formula  case  functional  remark  result
clean Si(001) 2×1  reaction SiH3CH3(g) → SiH3* + CH3* (dissociative adsorption; the two halves go to the two atoms of one dimer) at whichever two nearby dimer atoms give the lowest path (bare Si and bare Si), 2.36 nm² cell  RPBE//r²SCAN+rVV10  r2SCAN+rVV10 missed its lab check on barriers  activation barrier relative to the adsorbed state 1.31 eV; ETS − E(separated reactants) 1.38 eV; reverse reaction barrier 3.01 eV; energetic span δE, max(Ej − Ei) with state j after state i 1.38 eV
α-cristobalite SiO2(101) with 4.9 single silanols per nm²  reaction O-Hf(NEtMe)3* + Me2NNH2 → O-Hf(NEtMe)2(NHNMe2)* + HNEtMe (co-reactant's ligand exchange; following O-H* + Hf(NEtMe)4 → O-Hf(NEtMe)3* + HNEtMe; the grafted Hf is bonded to one O and one OH of the surface), 1.63 nm² cell  ωB97M-V//r²SCAN+rVV10  r2SCAN+rVV10 missed its lab check on barriers; a higher saddle may lie on the way; a lower path may exist  activation barrier relative to the adsorbed state 1.17 eV; ETS − E(separated reactants) 0.16 eV; reverse barrier height with respect to the products in their adsorbed state 0.64 eV
Si0.5Ge0.5(100)-(2×1):H surface (one H per dimer atom)  reaction Si-H* + Ti(OiPr)4 → Si-Ti(OiPr)3* + iPrOH (ligand exchange on a hydrogen-ended surface), 1.22 nm² cell  r²SCAN+rVV10  not checked against measurements; crowded by its periodic images; one random arrangement of the alloy  activation barrier relative to the adsorbed state 1.23 eV; ETS − E(separated reactants) 0.42 eV; reverse barrier height with respect to the products in their adsorbed state 0.46 eV
monoclinic HfO2(-111) with hydroxyl coverages of 2.3 OH/nm² (terminal) and 2.3 OH/nm² (bridging)  reaction O-H* + Si(nPr)Cl3 → O-Si(nPr)Cl2* + HCl (first ligand exchange), 1.31 nm² cell  ωB97M-V//r²SCAN+rVV10  r2SCAN+rVV10 missed its lab check on barriers; a lower path may exist  ΔE‡ (from the start of the path) 0.51 eV; ETS − E(separated reactants) -0.05 eV; reverse barrier relative to an intermediate state 1.90 eV; max(Ej − Ei) over all states i and later states j of the reaction path, including the desorbed state 0.82 eV